DFT results

TiV15O24 (P1), element: V by PBEsol+U+V (U and V by linear response) → maximum atomic moment m_max within PBEsol+U+V 2.07 Bohr magnetons
FeV2O6 (C2/c), element: Fe by PBEsol+U+V (U and V by linear response) → maximum atomic moment m_max within PBEsol+U+V 3.43 Bohr magnetons
rhombohedral BiFeO3 (R3c), element: Fe by PBEsol+U+V (U and V by linear response) → maximum atomic moment m_max within PBEsol+U+V 3.84 Bohr magnetons
Cu3ZnV4O14 (P1), element: Cu by PBEsol+U+V (U and V by linear response) → maximum atomic moment m_max within PBEsol+U+V 0.75 Bohr magnetons